- a-InGaZnO$_4$ (low density, 4.75 g/cc), O atom (bonded to 1 In and 2 Zn; 3.29 Å from the defect) at interstitial H (charge -1; as H on metal; nearest metals In at 1.7 Å, Zn at 2.8 Å, Ga at 3.6 Å and Ga at 3.8 Å): LAK on r²SCAN geometries (remark: such values missed their lab check; a learned potential made the glass; usually not the lowest form at this charge) quadrupole coupling C_Q of ¹⁷O 4.42 MHz